{"compound": "the aqueous half-reaction [Ir(OH)4(H2O)2] + e⁻ ⇌ [Ir(OH)4(H2O)2]⁻", "method": "PBE0-D3(BJ)/SMD//B3LYP-D4 with 12 explicit outer waters", "remark": "the method's mean absolute error on like measurements is 0.19 V", "E°_red (vs. SHE) [V]": 0.32}
{"compound": "amorphous In-Ga oxide (In:Ga = 1:1)", "system": "O atom (bonded to 2 In and 1 Ga at 1.83 to 2.17 Å), defect-free, quenched sample 3", "method": "r2SCAN", "remark": "such values missed their lab check; a learned potential made the glass", "¹⁷O C_Q [MHz]": 4.84, "η (EFG)": 0.86}
{"compound": "cubic Ir (iridium)", "space_group": "Fm-3m", "system": "Ar solute substituting for Ir at the 60° dislocation with Burgers vector 1/2⟨110⟩, slip vector 1/2⟨110⟩ on (111), line sense along ⟨110⟩, one defect per 8.1 Å of dislocation length", "method": "PBEsol", "Ar nearest-neighbour distance at the dislocation core [Å]": 2.65, "net charge of Ar at the dislocation core from Löwdin population analysis [e]": 0.25, "distance from the dislocation core center to the most stable site [Å]": 4.2, "excess Voronoi volume of its most stable site in the clean dislocation core [%]": 8.2}
{"compound": "gas-phase ligand exchange IrCp(CO)2 + Al(CH3)3 → Ir(CH3)(CO)2 + Al(CH3)2Cp", "method": "transition-state theory with Eckart tunneling on ωB97M-V//ωB97X-D3(BJ)", "remark": "not checked against measurements; one step's saddle wasn't found in DFT", "log10 P_rxn (per collision, T = 100 °C, high-pressure limit)": -22.4, "log10 P_rxn (per collision, T = 200 °C, high-pressure limit)": -18.1, "log10 P_rxn (per collision, T = 300 °C, high-pressure limit)": -15.8, "log10 P_rxn (per collision, T = 400 °C, high-pressure limit)": -14.3}
{"compound": "tetragonal (P42/nmc) Hf0.5Zr0.5O2 with uncompensated O vacancies on 6.25% of the O sites", "system": "fully relaxed, single Hf16Zr16O60 SQS", "method": "r2SCAN+rVV10", "average Bader charge of Hf [e]": 2.73, "average Bader charge of Zr [e]": 2.41, "average Bader charge of O [e]": -1.37}
{"compound": "NaTl-type LiIn", "system": "after r2SCAN structural relaxation", "method": "LAK", "remark": "the lattice has imaginary phonons at 295 K in one or more functionals", "ballistic conductance per unit area across the (001) plane [×10¹⁵ S/m²]": 0.172, "ballistic conductance per unit area across the (110) plane [×10¹⁵ S/m²]": 0.173, "ballistic conductance per unit area across the (111) plane [×10¹⁵ S/m²]": 0.170}
{"compound": "isolated neutral Pd–I diatomic system", "system": "lowest-energy state found, classical scattering from the repulsive branch, as a function of c.m. collision energy", "method": "scalar-relativistic MP2", "remark": "not checked against measurements", "momentum transfer cross-section σmt at a collision energy of 100 eV [Å²]": 5.32}
{"compound": "amorphous Ga-Zn oxide (Ga:Zn = 2:1)", "system": "Ga atom (bonded to 5 O at 1.84 to 2.19 Å), defect-free, quenched sample 1", "method": "r2SCAN with semicore states", "remark": "such values missed their lab check; a learned potential made the glass; the sign means little, as η is near 1", "⁷¹Ga quadrupole coupling C_Q (eQV_zz/h) [MHz]": -15.9}
{"compound": "cubic NiAl (nickel monoaluminide)", "space_group": "Pm-3m", "system": "(110) biaxial tension, equal in-plane strains, zero out-of-plane normal stress", "method": "r2SCAN", "stored elastic energy when biaxially strained by 0.8% [meV per atom]": 1.6, "stored elastic energy when biaxially strained by 2% [meV per atom]": 9.8, "stored elastic energy when biaxially strained by 4% [meV per atom]": 36.8, "stored elastic energy when biaxially strained by 6% [meV per atom]": 77.4, "stored elastic energy when biaxially strained by 8% [meV per atom]": 128.1, "stored elastic energy when biaxially strained by 10% [meV per atom]": 185.6}
{"compound": "amorphous InGaZnO4", "system": "In atom (neighbours O at 2.10, 2.12, 2.15, 2.23, 2.30 and 2.32 Å; nearest metal In at 2.96 Å; 5.15 Å from the defect) at an O vacancy (charge +1; the missing O was bonded to 1 In, 1 Ga and 2 Zn; nearest metals Ga at 1.9 Å, Zn at 2.2 Å, Zn at 2.3 Å, In at 2.4 Å and Zn at 3.3 Å)", "method": "r2SCAN", "remark": "a learned potential made the glass; it may ionize in a larger cell; this form is never the stable one in HSE06", "l = 0 component of the spin population in the atom's PAW augmentation sphere [electrons]": 0.004, "p contribution to the atom's net spin in its projector augmented-wave (PAW) sphere [electrons]": 0.002, "atomic d spin population ρd within the PAW radius [electrons]": 0.001}
{"compound": "gaseous ZnEt2(SMe2)", "system": "name: (dimethyl sulfide)diethylzinc", "method": "r2SCAN-D4//ωB97X-D3(BJ)", "remark": "not checked against measurements", "IE_v [eV]": 7.66, "adiabatic ionisation potential (AIP) [eV]": 6.89}
{"compound": "diamond cubic elemental silicon", "space_group": "Fd-3m", "system": "boron at an interstitial site, charge +1, defect conc. 1E20 cm-3, w/o free-carrier scattering", "method": "r2SCAN + T-matrix and Boltzmann transport", "remark": "this method missed its lab check on dopants that give free carriers", "LTC at 300 K with the defect modelled as massless and altering only the interatomic force constants [W/(m·K)]": 115}